Computed values

PET-MAD-S 1.6 (machine-learned potential) gives Al1 Ga3 P4 (P4̄3m) an atomic volume of 20.3 Å³ per atom.
vdW-DF2 gives Ba2CaWO6 (I4/m) an E_form of -3.28 eV per atom.
PBEsol predicts that a thin (0001)-oriented layer of Sb (~15 Å thick, outermost Sb replaced by As) has an average nearest-neighbour interatomic distance of 2.857 Å, a vertical distance between the top and bottom atoms of 12.18 Å and a first-neighbor distance from a substitutional site to the film's host atoms of 2.799 Å.
PBEsol gives the Ca1 Li2 O4 Si1(1 0 0) surface (I4̄2m) (thickness t = 12.6 Å) a conduction band minimum below the vacuum level of 2.96 eV.
MACE-MPA-0 (machine-learned potential) gives Cl3 Cs2 I3 Pb2 (Pmmm) a highest Γ-point phonon frequency of the simulation cell of 209.0 cm-1.
WC predicts that the NiAs-type CrTe(112̄0) surface (P6₃/mmc) (thickness t = 6.2 Å) has a DOS within ~0.4 eV of E_F of 0.433 states/eV per atom, a spin polarization near the Fermi level of 78.88 % and a largest single-site spin moment (m_max) of 4.274 μB.
MACE-MPA-0+D3(BJ) (machine-learned potential) gives the Cd3 Hg2 S4 Se1(112̄0) surface (R3m) (thickness t = 4.2 Å) a surface energy of 0.37 J/m².
MACE-MPA-0 (machine-learned potential) predicts that Ag1 Li2 Na5 O4 (C2/m) (remark: doubtful: the cell and its end members may not have kept one structure) has a mixing enthalpy with respect to Ibam LiAg₃O₂ and Ibam LiNa₃O₂ of -52.23 meV/atom.